DFT results

| Formula | Symmetry | Case | Theory | Remark | Result |
|---|---|---|---|---|---|
| Ni$_{4}$Zn | - | (110)-cut slab, about 12 Å thick ({210} on the underlying cubic axes), with Cu for the outermost Ni | HSE06 | - | calculated band gap 0.00 eV |
| Mn4GaGe3 | R3 | neutral Ge-on-Ga antisite, 32-atom cell, from the pure elements | LDA | doubtful: it includes the strain energy of another functional's geometry | formation energy -0.10 eV |
| sulphotsumoite (Bi$_{3}$Te$_{2}$S) | - | Ni$_{Bi}$ center (next to 3 S), 1 in 18 | r2SCAN+rVV10 | doubtful: the moment doesn't fit the electron count, so bands are partly filled on this k-mesh | net spin moment of the cell 1.222 μB; largest spin moment on one atom 1.393 μB |
| CoI3 | C2/m | neutral Co vacancy, 32-atom cell | rVV10 | doubtful | net spin moment of the cell 0.191 μB; largest spin moment on one atom 0.028 μB |